Computed values

Rh₂TaGe (I4/mmm) by DFT (r2SCAN) -> absorption of a small sphere in water (400 to 700 nm) 9.3 μm²/μm³, absorption of a small sphere in water (700 to 1350 nm) 4.3 μm²/μm³
ScNiAlN (P4/nmm) by DFT (r2SCAN) -> electrons per atom (filled shells, Sc 3d) 1.6, band centre from the Fermi level (filled shells, Sc 3d) -3.65 eV, electrons per atom (filled shells, Ni 3d) 8.9, band centre from the Fermi level (filled shells, Ni 3d) -2.04 eV, electrons per atom (filled shells, Al 3p) 2.0, band centre from the Fermi level (filled shells, Al 3p) -3.81 eV
Bi₂MnGaO₆ (P1) by r2SCAN+U -> elastic constant (C24) -25.4 GPa, elastic constant (C25) 2.5 GPa, elastic constant (C26) 14.1 GPa, elastic constant (C34) -25.5 GPa, elastic constant (C35) -0.8 GPa, elastic constant (C36) 4.6 GPa
Ca₂CoH₅ (I4mm) by DFT (r2SCAN) -> mean electron effective mass 0.94 electron masses